[DFT-PBEsol] (110) CaY2Se4 surface (Imma), 8.7 Å thick film: IP = 5.17 eV